Simulation summary

InGaAlP3 [P3m1]
functional: PET-OMAD-S (machine-learned potential)
min. optical phonon freq. at Γ (imag. as negative): 52.60 1/cm

TiVSi4 [F222]
functional: PET-MAD-S 1.6 (machine-learned potential)
min. optical phonon freq. at Γ (imag. as negative): 196.7 1/cm

InGaSSe [R3m]
functional: PET-OMat-S+D3(BJ) (machine-learned potential)
min. optical phonon freq. at Γ (imag. as negative): 17.43 1/cm

Li2NbBiO6 [R-3]
functional: r2SCAN meta-GGA
min. optical phonon freq. at Γ (imag. as negative): 120.5 1/cm

Ge2BiSbTe5 [Cm]
functional: PET-OMat-S (machine-learned potential)
min. optical phonon freq. at Γ (imag. as negative): -68.72 1/cm

NiZnAs2Te2 [Pmn21]
functional: PET-OMat-S (machine-learned potential)
remark: doubtful: it relaxed to a cell whose proportions differ from the given one's by over 8%
min. optical phonon freq. at Γ (imag. as negative): 34.38 1/cm

YSc2AlN4 [R3m]
functional: MACE-MPA-0 (machine-learned potential)
min. optical phonon freq. at Γ (imag. as negative): 118.2 1/cm

CrZnTe2 [R-3m]
functional: PET-OMat-S (machine-learned potential)
remark: not the ground state
min. optical phonon freq. at Γ (imag. as negative): 67.26 1/cm

HfW2CrN2 [P4mm]
functional: DFT-LDA
min. optical phonon freq. at Γ (imag. as negative): 106.4 1/cm

HfNiSi2 [Pmn21]
functional: PET-OMat-S (machine-learned potential)
min. optical phonon freq. at Γ (imag. as negative): 78.77 1/cm

Sr2F3Cl [R3m]
functional: GGA-PBE
min. optical phonon freq. at Γ (imag. as negative): 65.38 1/cm

Fe2SbAsS2 [Pc]
functional: MACE-MPA-0 (machine-learned potential)
min. optical phonon freq. at Γ (imag. as negative): 108.7 1/cm

Ti2SiGe [C2/m]
functional: PET-MAD-S 1.6 (machine-learned potential)
min. optical phonon freq. at Γ (imag. as negative): 70.00 1/cm

GdYN2 [P4/mmm]
functional: GGA-PBEsol
min. optical phonon freq. at Γ (imag. as negative): 142.9 1/cm

CuSn4 [Ccce]
functional: PBE+D3(BJ)
min. optical phonon freq. at Γ (imag. as negative): -62.33 1/cm

SnGeSeTe [R3m]
functional: SevenNet-l3i5 (machine-learned potential)
min. optical phonon freq. at Γ (imag. as negative): 53.89 1/cm

FeCoNi [C2/m]
functional: MACE-MPA-0 (machine-learned potential)
min. optical phonon freq. at Γ (imag. as negative): 98.98 1/cm

SnBiSbTe4 [R3m]
functional: optB88-vdW
min. optical phonon freq. at Γ (imag. as negative): 29.93 1/cm

Ru3Co2NiAl6 [P-3m1]
functional: SevenNet-0 (machine-learned potential)
min. optical phonon freq. at Γ (imag. as negative): 77.19 1/cm

Ga3Al2P3As2 [Imm2]
functional: GGA-PBEsol
min. optical phonon freq. at Γ (imag. as negative): 61.19 1/cm

Hf4PtCd [C2/m]
functional: PET-MAD-S 1.6 (machine-learned potential)
min. optical phonon freq. at Γ (imag. as negative): 14.19 1/cm

HgZnSe2 [P3m1]
functional: PET-OMAD-S (machine-learned potential)
min. optical phonon freq. at Γ (imag. as negative): 31.40 1/cm

Cd2Zn3S3Se2 [R3m]
functional: Stillinger-Weber (force field)
min. optical phonon freq. at Γ (imag. as negative): 46.07 1/cm

Fe2CoNi [Pmmm]
functional: PET-OMat-S (machine-learned potential)
min. optical phonon freq. at Γ (imag. as negative): 126.3 1/cm